First-principles data

compound	space group	system	theory	result
cubic Co2GaAl	Fm-3m	-	PBEsol	N(E) within ~0.2 eV of E_F 0.590 states/eV per atom; mean Fermi velocity ⟨v_F⟩ 2.825 10⁵ m/s; Hill shear modulus 97.20 GPa; modulus of elasticity (Hill average) 250.8 GPa; second-order elastic constant C11 273.0 GPa; second-order elastic constant C12 162.2 GPa
rhombohedral BaHfBi2	R-3m	-1% isotropic strain within the (0001) plane	r²SCAN+SOC	N(E) within ~0.2 eV of E_F 0.227 states/eV per atom; mean Fermi velocity ⟨v_F⟩ 5.690 10⁵ m/s; total energy per atom referenced to zero strain 1.601 meV/atom; mean in-plane stress σ_∥ (positive = tensile) -0.738 GPa
C54 TiGe2	-	-1% axial strain in the [001] direction	LDA	N(E) within ~0.2 eV of E_F 0.361 states/eV per atom; total energy per atom referenced to zero strain 1.266 meV/atom; longitudinal stress in uniaxial tension (+) or compression (−) -3.157 GPa
orthorhombic AuInSb2	Pmm2	-	r2SCAN	N(E) within ~0.2 eV of E_F 0.437 states/eV per atom; mean Fermi velocity ⟨v_F⟩ 8.584 10⁵ m/s; polarization-averaged intraband plasma energy 7.500 eV; mean ρ_0 × λ over crystal directions 10.47 10⁻¹⁶ Ω m²
Mg2Sc6C	Fm-3m	on the lattice of Mg2Sc6O	mBEEF	N(E) within ~0.2 eV of E_F 0.982 states/eV per atom
orthorhombic Ga3AlAs3N	Pmm2	-	r2SCAN	N(E) within ~0.2 eV of E_F 0.021 states/eV per atom
tetragonal Ti2InSi	P4/mmm	-	HSE06	N(E) within ~0.2 eV of E_F 0.319 states/eV per atom
YNiHgGe2	I-4m2	+0.75% biaxial strain in the (001) plane	PBEsol	N(E) within ~0.2 eV of E_F 0.258 states/eV per atom; total energy per atom referenced to zero strain 0.948 meV/atom; mean in-plane stress σ_∥ (positive = tensile) 0.985 GPa
cubic Nb6SbAl	Pm-3	in the Nb6WAl lattice	r²SCAN+D3(BJ)+SOC	N(E) within ~0.2 eV of E_F 1.232 states/eV per atom
tetragonal Sr3Zn	P4/mmm	-	r²SCAN+rVV10	N(E) within ~0.2 eV of E_F 0.921 states/eV per atom; mean Fermi velocity ⟨v_F⟩ 3.583 10⁵ m/s
tetragonal MgAuZn2	P4/mmm	-	HSE06	N(E) within ~0.2 eV of E_F 0.272 states/eV per atom; mean Fermi velocity ⟨v_F⟩ 12.57 10⁵ m/s
rhombohedral Hf5Si	R32	in the Ti5Si lattice	HSE06	N(E) within ~0.2 eV of E_F 0.486 states/eV per atom